First-principles data

Calculations on Hg<sub>3</sub>ZnS<sub>4</sub> (Amm2) (at a pressure of 2 GPa) with PET-OMat-S (machine-learned potential) yield a min. optical phonon freq. at Γ (imag. as negative) of 21.41 cm^-1.
Calculations on Ga<sub>4</sub>Al<sub>3</sub>Sb<sub>4</sub>As<sub>3</sub> (R3m) with MACE-MPA-0 (machine-learned potential) yield a min. optical phonon freq. at Γ (imag. as negative) of 26.91 cm^-1.
Calculations on Na2AgAsO4 (I-4) with r²SCAN+D3(BJ) yield a min. optical phonon freq. at Γ (imag. as negative) of 34.05 cm^-1, an average high-frequency dielectric constant of 3.083, a n<sub>∞</sub> (orientational average) of 1.756 and a linear birefringence (e-ray index minus o-ray index) of -0.042.
Calculations on AuCuAl<sub>2</sub>Te<sub>4</sub> (I-42m) with r²SCAN yield a min. optical phonon freq. at Γ (imag. as negative) of 36.46 cm^-1.
With GGA-PBEsol, we obtain for GaB2P3 (P3m1) (at 4 GPa) a min. optical phonon freq. at Γ (imag. as negative) of 101.6 cm^-1.
Calculations on LaHg<sub>3</sub>Al (I4mm) with r²SCAN yield a min. optical phonon freq. at Γ (imag. as negative) of 33.87 cm^-1.
Calculations on RuN2 (Pnnm) (at 9 GPa) with optB88-vdW yield a min. optical phonon freq. at Γ (imag. as negative) of 187.9 cm^-1.
Calculations on CdGaPSe (R3m) with GGA-PBEsol yield a min. optical phonon freq. at Γ (imag. as negative) of 47.92 cm^-1.